YAl3N4(31-3) slab (Cm, No. 8) / DFT (r2SCAN) / surface energy: 1.32 J/m^2
Gd2MoO6 (C2/c), (42-1) surface / DFT (r2SCAN) / ionization potential: 6.33 eV